Simulation summary

Task: estimate the r2SCAN+SOC result for P substituting for Si (site 1 of 10) in GeSi13C2 (Cm) (1 in 26).
Answer: density of states N(E) averaged over approximately E$_F$ ± 0.4 eV 0.114 states/eV per atom

Task: estimate the PBEsol result for the neutral H$_{\mathrm{i}}$ defect in uranium vanadium oxide UV$_2$O$_6$ (P$\bar{3}$1m) (27-atom cell) (remark: doubtful).
Answer: density of states N(E) averaged over approximately E$_F$ ± 0.4 eV 0.711 states/eV per atom and electron spin polarization in an energy window around E$_F$ 90.17 %

Task: estimate the LDA result for the lanthanum platinum gallium germanide La$_2$Pt$_2$Ga$_3$Ge$_3$ (C2).
Answer: density of states N(E) averaged over approximately E$_F$ ± 0.4 eV 0.311 states/eV per atom

Q: What does HSE06 give for the Si$_{\mathrm{C}}$ defect (next to 3 Hf, 1 Nb and 2 Ta) in hafnium tantalum niobium carbide Hf$_3$Ta$_4$NbC$_8$ (P2/m) (1 in 16)?
A: The density of states N(E) averaged over approximately E$_F$ ± 0.4 eV is 0.228 states/eV per atom.

Task: estimate the HSE06 result for a neutral Zn-on-Ga antisite in SrCa2Zn2Ga2 (R-3m) (28-atom cell).
Answer: density of states N(E) averaged over approximately E$_F$ ± 0.4 eV 0.345 states/eV per atom

Q: What does LDA give for intermetallic MnRh (Pm$\bar{3}$m)?
A: The density of states N(E) averaged over approximately E$_F$ ± 0.4 eV is 0.873 states/eV per atom, the electron spin polarization in an energy window around E$_F$ is 54.47 % and the largest single-site spin moment (m$_{max}$) is 3.241 μ_B.
Experiment gives MnRh (tetragonal CuAu (L1_0) type, P4/mmm) an ordered moment of 2.3 μB (for Mn, 77 K, neutron diffraction).

Task: estimate the r2SCAN+rVV10 result for the Zn$_{\mathrm{Pt}}$ defect (next to 3 Ag and 9 Pt) in intermetallic Pt$_3$Ag$_2$ (P$\bar{3}$m1) (1 in 21).
Answer: density of states N(E) averaged over approximately E$_F$ ± 0.4 eV 0.672 states/eV per atom

Q: What does rev-vdW-DF2 give for Sb$_5$Se$_8$ (F$\bar{4}$3m)?
A: The density of states N(E) averaged over approximately E$_F$ ± 0.4 eV is 0.228 states/eV per atom.

Task: estimate the vdW-DF-cx result for the neutral Ta$_{\mathrm{i}}$ defect in TaMoS$_2$Se$_2$ (P$\bar{6}$m2) (24-atom cell).
Answer: density of states N(E) averaged over approximately E$_F$ ± 0.4 eV 0.288 states/eV per atom

Q: What does LDA give for the Co$_{\mathrm{Ir}}$ defect in intermetallic NbIr$_3$ (Pm$\bar{3}$m) (4.17% Co)?
A: The density of states N(E) averaged over approximately E$_F$ ± 0.4 eV is 0.499 states/eV per atom.

Q: What does r2SCAN+D3(BJ)-ATM give for the neutral Vac$_{\mathrm{Y}}$ defect (4-fold site) in intermetallic Y$_5$InGa$_2$ (I4/mcm) (32-atom cell)?
A: The density of states N(E) averaged over approximately E$_F$ ± 0.4 eV is 0.776 states/eV per atom.

Q: What does HSEsol give for a neutral Cu vacancy (site 1 of 2) in Pt2Cu3 (C2/m) (30-atom cell)?
A: The density of states N(E) averaged over approximately E$_F$ ± 0.4 eV is 0.357 states/eV per atom.

Q: What does r²SCAN give for the Sc$_{\mathrm{Ag}}$ defect in L12 AgPt$_3$ (Pm$\bar{3}$m) (1 in 8)?
A: The density of states N(E) averaged over approximately E$_F$ ± 0.4 eV is 0.786 states/eV per atom.

Q: What does OFR2 give for intermetallic La$_2$Ir$_3$Hg (R$\bar{3}$m)?
A: The density of states N(E) averaged over approximately E$_F$ ± 0.4 eV is 0.724 states/eV per atom.

Q: What does TM give for a neutral Ta vacancy in TaW2Mo (F-43m) (32-atom cell)?
A: The density of states N(E) averaged over approximately E$_F$ ± 0.4 eV is 0.591 states/eV per atom.

Q: What does r²SCAN give for the lanthanum titanium oxide LaTiO$_3$ (P$\bar{1}$) (remark: doubtful: the average over energy may be far from the value at the Fermi level itself, and can even change the other way)?
A: The density of states N(E) averaged over approximately E$_F$ ± 0.4 eV is 0.265 states/eV per atom.

Task: estimate the v2-sregTM result for the neutral Vac$_{\mathrm{Y}}$ defect (14-fold site) in intermetallic Y$_6$RhIn$_2$ (P$\bar{6}$2m) (27-atom cell).
Answer: density of states N(E) averaged over approximately E$_F$ ± 0.4 eV 1.175 states/eV per atom

Q: What does BLYP give for the Fe$_{\mathrm{Pd}}$ defect (next to 4 Pd, 3 Zn and 4 Zr) in intermetallic Zr$_2$Pd$_4$ZnAl (P$\bar{3}$m1) (1 in 16)?
A: The density of states N(E) averaged over approximately E$_F$ ± 0.4 eV is 0.592 states/eV per atom.

Q: What does r2SCAN+SOC give for the Au$_{\mathrm{Pd}}$ defect (next to 3 Ca and 6 In) in intermetallic CaPdIn (P31m) (1 in 9)?
A: The density of states N(E) averaged over approximately E$_F$ ± 0.4 eV is 0.464 states/eV per atom.

Task: estimate the r²SCAN result for the Pd$_{\mathrm{Ru}}$ defect in intermetallic WMoRuIr (Pmmm) (1 in 8).
Answer: density of states N(E) averaged over approximately E$_F$ ± 0.4 eV 0.681 states/eV per atom

Q: What does HSE06 give for the B$_{\mathrm{O}}$ defect (site 2 of 3) in iron oxide Fe$_3$O$_4$ (Amm2) (1 in 24)?
A: The density of states N(E) averaged over approximately E$_F$ ± 0.4 eV is 0.046 states/eV per atom, the electron spin polarization in an energy window around E$_F$ is 62.08 %, the total magnetization of the cell is 1 μ_B and the largest single-site spin moment (m$_{max}$) is 4.103 μ_B.

Q: What does HSE06 give for the neutral Vac$_{\mathrm{Zr}}$ defect (next to 12 Co and 4 Zr) in intermetallic Zr$_3$NbCo$_8$ (Cm) (36-atom cell)?
A: The density of states N(E) averaged over approximately E$_F$ ± 0.4 eV is 0.799 states/eV per atom.

Q: What does PBEsol give for intermetallic YPt$_2$Pd (P4/mmm)?
A: The density of states N(E) averaged over approximately E$_F$ ± 0.4 eV is 0.671 states/eV per atom.

Task: estimate the r²SCAN result for intermetallic Au$_7$In$_6$Sn$_2$ (R3).
Answer: density of states N(E) averaged over approximately E$_F$ ± 0.4 eV 0.382 states/eV per atom